Formula  Space group  Case  Method  Remark  Result  observed
wurtzite MgS  P63mc  -  DFT (r2SCAN)  -  ρ 2.06 g/cm3; atomization energy per atom 3.99 eV/atom  MgS (Fm-3m): cohesive energy = 4 eV per atom (from formation heats); MgS (cubic, Fm-3m): density = 2.68 g/cm³ (298 K)
Y$_{3}$S$_{5}$  P2$_{1}$/m, monoclinic  -  r²SCAN+rVV10  -  atomic volume 22.5 Å3/atom  -
CuZnAlSe$_{3}$  C222$_{1}$, orthorhombic  -  hybrid DFT (HSE06)  -  computed direct gap E$_{g}$^dir 2.20 eV  -
AlB2O4(OH)  P21/c  -  hybrid DFT (HSE06)  -  computed energy gap 8.28 eV  -
Co$_{3}$Si$_{5}$  P-6m2, hexagonal  -  DFT (r2SCAN)  -  ΔH$_{f}$ -0.24 eV/atom  -
Cs$_{4}$NaPbNS$_{3}$  Cmcm, orthorhombic  -  DFT (r2SCAN)  the magnetic order is undecided  maximum local moment m$_{max}$ 0.34 μB; magnetization 0.00 T; absolute value of the spin polarization at E$_{F}$ 0.00 %; energetic preference for ferromagnetism over the lowest-lying alternative ordering -3 meV per magnetic atom  -
VCo$_{4}$  I4/m, tetragonal  double counting: fixed, bands: pbesol, kelvin: 600  PBEsol+DMFT at 600 K with a fixed double counting  -  relative DMFT spectral weight of the magnetic ions at the poorer gap edge (taken as 0 for no gap or a gap set by a wide band) 0.00 %  -
HgBeSe2  I-42d  -  r²SCAN with spin-orbit coupling  -  r²SCAN-calculated overall uniaxial share of spin polarisation at the valence band edge 50 %; conduction-band-edge spin splitting calculated with r²SCAN 0.000 meV; linear-in-k spin-splitting parameter of the conduction band edge from r²SCAN 0.03 eV Å; Rashba-like share of the spin pattern at the bottom of the conduction band (r2SCAN meta-GGA) 0.00 %; valley splitting at the valence band maximum (r2SCAN) 0.000 meV  -
PtSi$_{3}$  R-3m, rhombohedral  -  DFT (r2SCAN)  -  ΔH$_{f}$ -0.28 eV/atom  -
Pa$_{2}$ZnSi$_{2}$  P4/mbm, tetragonal  (211) face  DFT (r2SCAN)  -  surface energy per unit area 1.56 J m-2  -
AlOCl  Pmmn, orthorhombic  -  SCAN  -  net magnetization 0.00 μB per atom  -
Fe$_{2}$Ga$_{2}$Ge$_{3}$  P-4m2, tetragonal  -  DFT (r2SCAN)  -  ΔH$_{f}$ 0.01 eV/atom  -
PtSb$_{2}$S$_{4}$  P2$_{1}$/m, monoclinic  -  r²SCAN+rVV10  -  ΔH$_{f}$ -0.33 eV/atom  -
PdGeAs2  Pmc21  -  r²SCAN+rVV10  -  ΔH$_{f}$ -0.25 eV/atom  -
Zr$_{2}$RuO$_{6}$  Pmn2$_{1}$, orthorhombic  -  DFT (r2SCAN)  -  ρ 5.82 g/cm3; E$_{hull}$ (compound itself excluded from the hull) 63 meV atom⁻¹; atomization energy per atom 6.69 eV/atom; D(E$_{F}$) 0.13 per eV per atom  -
Zr$_{4}$VFe$_{6}$Al  P-3m1, trigonal  -  DFT-PBEsol  -  ρ 7.57 g/cm3; E$_{hull}$ (compound itself excluded from the hull) 9 meV atom⁻¹; D(E$_{F}$) 0.74 per eV per atom  -
Co2InAlO6  P63/mcm  -  r²SCAN+U  -  ΔH$_{f}$ -1.76 eV/atom  -
NiAl$_{3}$O$_{4}$(OH)$_{4}$  Pmn2$_{1}$, orthorhombic  -  r²SCAN+U  -  ΔH$_{f}$ -2.17 eV/atom  -
Mg$_{4}$NiMn$_{3}$O$_{8}$  C222, orthorhombic  (201) face  DFT (r2SCAN)  -  surface energy per unit area 1.67 J m-2  -
V$_{6}$InGa  P4/mmm, tetragonal  (111) face  DFT (r2SCAN)  may be polar  surface energy per unit area 2.25 J m-2  -
Ti$_{2}$MoAs$_{5}$  C2/m, monoclinic  no spin  r²SCAN+rVV10  -  computed energy gap 0.00 eV  -
Os$_{2}$TaIn  Fm-3m, cubic  -  hybrid DFT (HSE06)  -  computed energy gap 0.19 eV  -
Ti$_{2}$CoPd$_{5}$  Cmcm, orthorhombic  -  DFT-PBEsol  -  maximum local moment m$_{max}$ 0.95 μB; magnetization 0.07 T; absolute value of the spin polarization at E$_{F}$ 80 %; energetic preference for ferromagnetism over the lowest-lying alternative ordering 30 meV per magnetic atom  -
Ba$_{2}$AgTaO$_{5}$  I4/mmm, tetragonal  -  DFT (r2SCAN)  -  ρ 7.43 g/cm3; E$_{hull}$ (compound itself excluded from the hull) 22 meV atom⁻¹; atomization energy per atom 5.94 eV/atom  -